Compound	Space group	Functional	Volume [Å3/atom]
perovskite VGdO3	-	r²SCAN	11.5
Al3BeHf2	R-3m	r²SCAN	16.1